| Formula | Symmetry | System | Method | Effective mass of electrons [mₑ] |
|---|---|---|---|---|
| PbC2O4 | C2/c | -0.8% biaxial strain in the (010) plane | vdW-DF2 | 2.41 |